Calculated properties

According to GFN1-xTB (tight binding), 2H-tungsten disulphide (under an applied pressure of 0.5 GPa) has an enthalpy relative to the R3m structure of 1.55 meV/atom.
At the Stillinger-Weber (force field) level, zinc sulphide (P6$_{3}$mc) (P = 12 GPa, initial structure: wurtzite) shows an enthalpy relative to the R3m structure of 0.00 meV/atom.
According to r2SCAN+D3(BJ), InTe (C2/m) (at 1.5 GPa) (remark: doubtful: it includes the strain energy of another functional's geometry) has an enthalpy relative to the R3m structure of 10.76 meV/atom.
At the DFT (PBE) level, ZnSiN2 (P3m1) (at 5 GPa) (remark: doubtful: it includes the strain energy of another functional's geometry) shows an enthalpy relative to the R3m structure of 13.27 meV/atom.
At the DFT (r2SCAN) level, strontium hafnate (P4mm) (under an applied pressure of 10 GPa) (remark: doubtful: it includes the strain energy of another functional's geometry) shows an enthalpy relative to the R3m structure of -0.27 meV/atom.
According to MACE-MPA-0 (machine-learned potential), V$_{3}$MnLi$_{2}$O$_{8}$ (R3m) (at 2 GPa, starting from the R3 structure) has an enthalpy relative to the R3m structure of 0.00 meV/atom.
At the DFT (PBEsol) level, TaNaS$_{3}$ (Cc) (under an applied pressure of 2 GPa) shows an enthalpy relative to the R3m structure of -123.5 meV/atom.